Formula & Space group & System & Functional & Remark & Result \\
\hline
Al5As3Sb2 & Imm2 & (010) surface, 10.4 Å film & PBEsol+D3 & - & ionization energy 5.1 eV \\
MgHg2Te3 & Cm & Se substituting for Te (next to 2 Hg and 2 Mg), 1 in 18 & MS1 & doubtful: it includes the strain energy of another functional's geometry & ΔE$_{sub}$ -0.3 eV \\
Li$_4$Ga$_4$S$_4$TeSe$_3$ & P1, no. 1 & - & HSE06 hybrid DFT & - & ΔH$_f$ -1.1 eV atom⁻¹ \\
Sc-Co-Sn compound ScCoSn$_4$ & Fmmm, no. 69 & iron-on-cobalt substitution, sublattice concentration 1/4 & HSE06 hybrid DFT & doubtful: the cells may be in different spin or electronic states, so their differences needn't come from the stated change & ΔE$_{sub}$ -1.2 eV \\
Li-Mn-Rh compound LiMn$_2$Rh$_3$ & P4/mmm, no. 123 & - & optB88-vdW & - & density of electronic states g(E) within roughly 0.4 eV on either side of the Fermi level 0.907 states/eV per atom; spin polarisation of the electronic states near the Fermi level 55.75 %; highest spin magnetic moment among all atomic sites 3.187 μB \\
copper bismuth telluride (CuBi$_4$Te$_7$) & P-3m1, no. 164 & tin-on-bismuth substitution (site 2 of 2), sublattice concentration 1/12 & rVV10 & - & ΔE$_{sub}$ 0.0 eV \\
lithium thallium gallium fluoride (LiTl$_2$GaF$_6$) & P-3m1, no. 164 & neutral fluorine monovacancy, 30-atom simulation cell & AM05 & - & cell spin magnetic moment 1 μB; highest spin magnetic moment among all atomic sites 0.390 μB \\
PtTe2 & P-3m1 & Lu substituting for Pt, 1 in 9 & r2SCAN meta-GGA & - & density of electronic states g(E) within roughly 0.4 eV on either side of the Fermi level 0.363 states/eV per atom \\
calcium palladium antimonide (Ca$_2$Pd$_6$Sb) & C2/m, no. 12 & (100) facet, 19.0 Å thick film & r²SCAN+rVV10 & - & specific surface energy 1.4 J/m2 \\
thortveitite-type Ca$_2$As$_2$O$_7$ & C2/m, no. 12 & (110) facet, 11.1 Å thick film & PBEsol+D3(BJ) & doubtful: the cells may differ in a second way, such as a distortion that only some of them made, so their differences needn't come from the stated change & ionization energy 6.5 eV \\
La3Pt2Cu4 & C2/m & - & HSE06 hybrid DFT & - & density of electronic states g(E) within roughly 0.2 eV on either side of the Fermi level 0.465 states/eV per atom \\
Ta-Ga-Al compound TaGa$_2$Al & I4/mmm, no. 139 & (100) facet, 3.8 Å thick film & DFT (PBEsol) & - & specific surface energy 1.9 J/m2 \\
Sc-Au-Al compound Sc$_5$AuAl$_4$ & P4/mmm, no. 123 & - & DFT (PBEsol) & - & mean atomic volume 19 Å³/atom \\
rhombohedral Sb & R-3m, no. 166 & substitutional iron, sublattice concentration 1/32 & BEEF-vdW & - & density of electronic states g(E) within roughly 0.4 eV on either side of the Fermi level 0.371 states/eV per atom \\
In$_3$PSb$_2$ & P3m1, no. 156 & neutral phosphorus-on-indium antisite defect (site 4 of 6), vs. pure elements, 36 atoms/cell & DFT (PBEsol) & - & energy of formation 2.1 eV \\
scandium hafnium tantalum oxide (ScHfTaO$_6$) & P4$_2$nm, no. 102 & (100) facet, 7.2 Å thick film & DFT (PBEsol) & - & calculated energy gap 3.3 eV \\
Au8In & I4/mmm & - & r²SCAN+rVV10+SOC & - & density of electronic states g(E) within roughly 0.4 eV on either side of the Fermi level 0.309 states/eV per atom \\
ordered Ta$_{1.5}$Nb$_{0.5}$Mn & - & thin (110)-oriented layer, approx. thickness: 9 Å, orientation: {110} (parent cubic basis) & vdW-DF3-opt1 & - & workfunction 4.7 eV \\
Ca$_4$Cu$_8$SiGeAs$_6$ & I-42m, no. 121 & - & HSE06 hybrid DFT & - & density of electronic states g(E) within roughly 0.4 eV on either side of the Fermi level 0.212 states/eV per atom; ΔE$_{mix}$ vs. P-4m2 Ca$_2$Cu$_4$GeAs$_3$ and P-4m2 Ca$_2$Cu$_4$SiAs$_3$ -0.796 meV/atom \\
WFe2Al & P4/mmm & (110) surface, 4.0 Å film & r2SCAN meta-GGA & - & mean nearest-neighbour (NN) spacing 2.480 Å; extent of the slab's atomic coordinates along the surface normal 2.959 Å; shortest interatomic contact 2.464 Å \\
LaGeI & P-3m1, no. 164 & two-dimensional (2D) nanosheet, 1 monolayer & r²SCAN+D3(BJ)-ATM+SOC & doubtful & density of electronic states g(E) within roughly 0.2 eV on either side of the Fermi level 0.298 states/eV per atom \\
thorium iridium silicide (ThIrSi$_3$) & I4mm, no. 107 & gallium-on-silicon substitution (5-fold site), 3.7% Ga-doped, at a (001) biaxial strain of -2% (ordered structure's axes) & r2SCAN meta-GGA & - & density of electronic states g(E) within roughly 0.4 eV on either side of the Fermi level 0.345 states/eV per atom \\
spinel Ni$_2$GeO$_4$ & - & copper-on-germanium substitution, sublattice concentration 1/8 & PBEsol+DMFT & - & highest long-lived on-site d-electron moment in the paramagnetic (PM) phase 1.867 μB; maximum short-time (τ = 0) d-shell moment 1.905 μB \\
BaCo2Ga3 & Cmcm & neutral Ga-on-Co antisite, 24-atom cell & MS-PBEl & - & density of electronic states g(E) within roughly 0.4 eV on either side of the Fermi level 0.627 states/eV per atom \\
ScIn2N3 & Immm & - & r2SCAN meta-GGA & - & ΔH$_f$ -0.6 eV atom⁻¹ \\
zirconium aluminum antimonide (Zr$_5$AlSb$_3$) & P6$_3$/mcm, no. 193 & tin-on-aluminum substitution, sublattice concentration 1/4 & r²SCAN+SOC & doubtful: it includes the strain energy of another functional's geometry & ΔE$_{sub}$ 0.3 eV \\
Mg5Pt3 & I4/mcm & (101) surface, 11.7 Å film & r²SCAN+SOC & doubtful & density of electronic states g(E) within roughly 0.2 eV on either side of the Fermi level 0.401 states/eV per atom \\
Na$_2$SVO$_4$F$_3$ & P-1, no. 2 & - & HISS & doubtful & calculated max. energy gap near E$_F$ 4.871 eV \\
Ag-Cu compound Ag$_2$Cu & P4/nmm, no. 129 & (001) facet, 11.1 Å thick film & DFT-LDA & doubtful: it includes the strain energy of another functional's geometry & specific surface energy 1.3 J/m2 \\
ZnInNO & Pca21 & - & DFT (PBEsol) & - & median photon energy hν for optical transitions 3.580 eV \\
pyrochlore Gd$_2$Ti$_2$O$_7$ & - & scandium-on-titanium substitution, sublattice concentration 1/8 & MACE-MPA-0 (machine-learned potential) & - & ΔE$_{sub}$ 0.0 eV \\
CuAuO2 & I4122 & Ge substituting for Au, 1 in 8 & PET-MAD-S 1.6 (machine-learned potential) & - & ΔE$_{sub}$ -4.3 eV \\